## hexagonal PrCuSi (praseodymium copper silicide) (space group P63/mmc)
r2SCAN meta-GGA results
B_0: 92 GPa

## orthorhombic YHf2Sn intermetallic (space group Cmcm)
r2SCAN meta-GGA results
B_0: 85 GPa

## orthorhombic Fe3O12P3Sr (space group Imma)
r2SCAN+U results
B_0: 116 GPa

## orthorhombic RhSe2 (rhodium selenide) (space group Pnma)
r2SCAN meta-GGA results
B_0: 102 GPa

## monoclinic SrMoF7 (strontium molybdenum fluoride) (space group P21)
r2SCAN+U results
B_0: 59 GPa

## tetragonal MnCoIr6 intermetallic (space group P4/mmm)
r2SCAN meta-GGA results
B_0: 300 GPa

## triclinic Zr15N16 (zirconium nitride) (space group P-1)
r2SCAN meta-GGA results
B_0: 247 GPa

## orthorhombic Y2Mg3Co2 intermetallic (space group Cmmm)
r2SCAN meta-GGA results
B_0: 51 GPa